Crystal, Space group, Functional, Volume per atom [Å3/atom]
Cs2Mg2SbBi, #99, PBEsol+D3, 35.3